[DFT-PBE] ZrSi2 in Fddd, No. 70, (110)-oriented surface, film thickness 8.8 Å: mean NN distance = 2.552 Å, film thickness t from the outermost nuclear positions = 7.759 Å, smallest interatomic separation = 2.407 Å
[DFT (LDA)] CdZn4S3Se2 in Cm, No. 8, substitutional Br on the Se site (site 2 of 2), 1/6 substitution: unit-cell edge length a = 6.771 Å, unit-cell parameter b = 3.909 Å, lattice constant c = 16.31 Å, average distance from the dopant site to its 4 nearest neighbors = 2.607 Å, relative change in volume per atom = 2.318 %
[PBE+D3] Al2PbGeI2 in P3m1, No. 156, two-dimensional crystal, 1 layer thick: density of states within about 0.2 eV of the Fermi energy = 0.350 states/eV per atom
[AM05] Fe2Ni2AuCu in Pm, Zn substituting for Au, 25% Zn: density of states within about 0.4 eV of the Fermi energy = 0.881 states/eV per atom, spin polarisation near the Fermi level = -55.25 %, cell spin magnetic moment = 25.87 Bohr magnetons, highest spin moment of any atom = 2.641 Bohr magnetons
[DFT-PBEsol] Mn3Ni3AsP2 in P-6, No. 174, substitutional Bi on the P site (next to 6 Mn and 3 Ni), with 25% bismuth: density of states within about 0.4 eV of the Fermi energy = 0.722 states/eV per atom, spin polarisation near the Fermi level = -42.79 %, cell spin magnetic moment = 14.42 Bohr magnetons, highest spin moment of any atom = 2.483 Bohr magnetons
[DFT (r2SCAN)] Na2ZnSe2 in Ibam, No. 72, substitutional N on the Se site, with 25% nitrogen: cell spin magnetic moment = 1 Bohr magnetons, highest spin moment of any atom = 0.570 Bohr magnetons
[PBE+D3(BJ)] MoSTe in R3m, sheet, 5 layers: mean NN distance = 2.516 Å, height difference Δz between the highest and lowest atoms = 28.77 Å, average interlayer spacing = 6.344 Å
[PW91] SnSeS in Imma, No. 74 (remark: doubtful: it includes the strain energy of another functional's geometry): mixing energy relative to SnS2 and SnSe2 in the Fd-3m structure = 2.875 meV/atom
[WC] Fe2SeS, sheet (remark: doubtful): heat of formation = -0.4 eV per atom
[PET-OMat-S (machine-learned potential)] TiNiSi2 in Pmn21, No. 31, (100)-oriented surface, film thickness 5.7 Å: specific surface energy = 1.4 J m⁻²
[DFT-PBEsol] KNaTe in Pnma, No. 62: theoretical direct gap E_g,dir = 1.853 eV
[DFT (r2SCAN)] TiSb2 in I4/mcm, No. 140, (101)-oriented surface, film thickness 4.4 Å: density of states within about 0.2 eV of the Fermi energy = 0.919 states/eV per atom
[DFT (LDA)] BaNaP6 in Cm: density of states within about 0.4 eV of the Fermi energy = 0.206 states/eV per atom
[DFT-PBE] ilmenite-type MgSnO3, substitutional In on the Sn site, 1/8 substitution: theoretical largest E_g near the Fermi energy = 2.603 eV, theoretical HOMO-LUMO gap = 0.000 eV; vs measured: MgSnO3 (phase not stated): optical gap 3.38 eV (film, direct allowed, spray-deposited from 1:1 Mg:Sn solution, annealed at 500 C, Tauc plot)
[DFT-PBE] GaAl5P5As in Cm, No. 8: heat of formation = -0.6 eV per atom
[MACE-MPA-0 (machine-learned potential)] NbTaTi2O8 in C2/m, No. 12: Debye temperature derived from elastic moduli = 535.1 K